Formula	System	Theory	Remark	Lower limit of log10 of the uptake rate on oxidised TiN over that on SiOCH at 150 °C	Upper bound on log10(r$_{ox}$-TiN/r_SiOCH) at 150 °C
TiN(111), with a full layer of O in the places of the next N, and H on one O in three versus methylated amorphous SiO2 (a model of SiOCH), with 2.8 Si-CH3 and 1.4 OH per nm²	initial uptake of bis(ethylcyclopentadienyl)ruthenium after the inhibitor bis(dimethylamino)dimethylsilane (100 Pa; a full layer wherever it stays), precursor supplied at 10 Pa	transition-state theory on optB88-vdW//r²SCAN+rVV10 (no better than guessing on published processes)	r2SCAN+rVV10 missed its lab check on sticking probabilities; first steps on ideal surfaces, not a film's selectivity; one patch of a glass that a learned potential made; the limits are for a further step that takes 1 s or no time; the slab may have a lower form; this approach missed its lab check on selectivity; uptake on SiOCH may be too high; uptake on oxidised TiN is rough	11.2	23.4